Calculated properties

crystal & symmetry & case & theory & remark & result \\
\hline
TaNi6Ga & P-6m2 & neutral Ni vacancy (site 1 of 2), 24-atom cell & SOGGA & - & electronic DOS in a window of about ±0.4 eV centered on the Fermi energy 0.638 states/eV per atom \\
La2CoAlO6 & R-3 & (11-20) surface, 5.4 Å film & r²SCAN+rVV10 & - & surface energy 1.64 J m⁻² \\
silver(I) selenide(010) surface & Pnma & 7.2 Å thick film & r²SCAN & - & conduction band minimum below the vacuum level 4.80 eV \\
tetragonal spinel ZnV2O4 & - & Mo dopant on a vanadium site, sublattice concentration 1/8 & r²SCAN & doubtful: the cell isn't fully relaxed & electronic DOS in a window of about ±0.4 eV centered on the Fermi energy 0.285 states/eV per atom; spin polarization near the Fermi level 10.67 %; total spin moment per cell 0.103 Bohr magnetons; largest local magnetic moment (spin contribution) 1.624 Bohr magnetons \\
U2PdS4 & Fdd2 & neutral H in an interstitial position, 28-site supercell, all Δμ = 0 relative to the elemental phases & PBEsol & - & defect formation energy 0.38 eV \\
digallium pentatelluride(101) surface & I4/m & 5.1 Å thick film & rSCAN & doubtful: it includes the strain energy of another functional's geometry & surface energy 0.13 J m⁻² \\
Zr3TaSe8 & C2/m & sheet, layer number N = 1 & optB88-vdW & doubtful: it includes the strain energy of another functional's geometry & formation enthalpy -1.15 eV per atom \\
Ru2B3 & P63/mmc & P substituting for B (6-fold site), 1 in 24 & PBEsol & - & electronic DOS in a window of about ±0.4 eV centered on the Fermi energy 0.263 states/eV per atom \\